{"formula": "3R-InSe", "case": "interstitial tungsten atom, chemical potentials referenced to the elemental phases", "xc": "rev-vdW-DF2 with HSE06 band edges", "remark": "a lower state may be missing; not checked against measurements", "formation energy with Fermi level in mid gap [eV]": 4.14, "most stable charge with Fermi level in mid gap [e]": 0.00}
{"formula": "Zr + La system (two neutral atoms in free space)", "case": "lowest-energy state found, with respect to the isolated atoms", "xc": "scalar-relativistic r2SCAN", "remark": "not checked against measurements", "interaction energy (0.8 Å apart) [eV]": 627.6, "interaction energy (0.9 Å apart) [eV]": 399.4, "interaction energy (1 Å apart) [eV]": 262.4}
{"formula": "adsorbate-free Ag(111) surface", "case": "ordered monolayer of the phosphonic acid C4H11O3P (R-PO(OH)2 → RPO3H* + ½ H2, R = butyl), coverage 4.63 molecules nm⁻², 1 per surface cell", "xc": "rev-vdW-DF2", "remark": "not checked against measurements", "reaction energy per molecule (from the uncoated surface and the gas, negative if favourable) [eV]": -1.29, "reaction energy per area (from the uncoated surface and the gas, negative if favourable) [eV/nm²]": -6.0, "work function of the uncoated surface [eV]": 4.77}
{"formula": "3C-SiC", "sg": "F-43m", "case": "interstitial Au, in the lowest form on its migration path", "xc": "r²SCAN", "remark": "not checked against measurements", "relaxation volume (charge +1, Fermi level at the valence band top) [Å³]": 17.9, "relaxation volume (charge +1, Fermi level at the conduction band bottom) [Å³]": 17.4}